## O₂ on the bare Cu(111) surface
PET-MAD (a learned potential) results
barrier to O₂ dissociation: 0.00 eV
dissociative adsorption energy of O₂: -4.85 eV